{"compound": "MgCd₂P₂", "space_group": "P3̄m1", "method": "DFT (PBEsol)", "ΔH_f [eV atom⁻¹]": -0.2}
{"compound": "Ti₄CP₂N", "space_group": "P3̄m1", "method": "DFT (PBEsol)", "bulk modulus B [GPa]": 206}
{"compound": "barium hexafluoroiridate(IV)", "space_group": "R3̄m", "system": "(112̄0) biaxial strain, ε = -1.5%", "method": "AM05+SOC", "largest single-site spin moment (m_max) [μB]": 0.274, "max. abs. orbital moment on a single atom [μB]": 0.439}
{"compound": "PTaO₄", "space_group": "Cm", "method": "r2SCAN meta-GGA", "V/N [Å³ per atom]": 13}
{"compound": "SrScAg2", "space_group": "P4/mmm", "method": "TPSS", "remark": "doubtful: the average over energy may be far from the value at the Fermi level itself, and can even change the other way", "density of states within about 0.2 eV of the Fermi energy [states/eV per atom]": 0.831}
{"compound": "La₂CuPtAu₂Ge₄", "space_group": "C222", "method": "r2SCAN meta-GGA", "Pt–neighbour distance averaged over the 4 closest atoms [Å]": 2.589}
{"compound": "CdI2-type GeI2", "space_group": "P-3m1", "method": "DFT-LDA", "lowest q = 0 optical phonon frequency ν_opt (minus sign if imaginary) [1/cm]": 87.50}
{"compound": "MgNi₂O₃", "space_group": "C2/m", "method": "RPA@r2SCAN", "remark": "doubtful: it includes the strain energy of another functional's geometry", "ΔH_f [eV atom⁻¹]": -1.8}